## In3GaTeS3 (No. 6), neutral In_Ga, 32-atom supercell, elemental reference states
r2SCAN results
E_f: -0.18 eV

## Ti5Co4Al (101) surface (No. 123), 8.5 Å thick
EAM (force field) results
specific surface energy: 1.68 J/m²

## Cu2InSeS2 (No. 9)
PBEsol results
theoretical band gap Eg: 0.00 eV

## ScBiSe (No. 129), neutral O_i, 24-atom supercell, elemental reference states
HSE06 results
remark: doubtful: it includes the strain energy of another functional's geometry
E_f: -3.96 eV

## BaAu2GaAl (100) surface (No. 129), 9.2 Å thick
HSE06 results
WF: 3.47 eV

## Mg2TiGa (P4/mmm), Mo substituting for Ti, 1 in 8
HSE06 results
DOS near EF (about ±0.4 eV): 0.381 states/eV per atom

## MoIr7 (No. 225), Ni_Ir (next to 10 Ir and 2 Mo), 1-in-28 replacement
r2SCAN results
DOS near EF (about ±0.4 eV): 0.790 states/eV per atom

## InGa4P3As2 (No. 119)
r2SCAN results
theoretical widest band gap in the vicinity of the Fermi level: 1.298 eV
theoretical energy separation between the highest filled and lowest empty states: 1.298 eV

## Ag6Al (001) surface (No. 12), 6.3 Å thick
r2SCAN results
DOS near EF (about ±0.2 eV): 0.284 states/eV per atom

## CoPt5 (10-10) surface (No. 189), 8.2 Å thick
HISS results
DOS near EF (about ±0.2 eV): 0.345 states/eV per atom
DOS spin polarization near EF: -39.90 %
largest atomic spin magnetic moment: 2.629 μ_B

## Ca3IrAl3Si2, (10-10) surface slab, slab thickness of about 12 Å, surface indexed in the ordered cell
BLYP results
WF: 2.05 eV

## Sr2FeReO6 (No. 87), Ba_Sr, 1-in-6 replacement
PBEsol results
remark: doubtful
DOS near EF (about ±0.4 eV): 0.329 states/eV per atom
DOS spin polarization near EF: -62.02 %
cell spin magnetic moment: 9 μ_B
largest atomic spin magnetic moment: 3.535 μ_B